## Zr4PtCu (I422)
PBEsol results
average volume per atom: 19 Å³/atom

## Mg$_{4}$ZnO$_{5}$ (I4/m)
r2SCAN+rVV10 results
shear modulus G: 123 GPa
elastic modulus: 300 GPa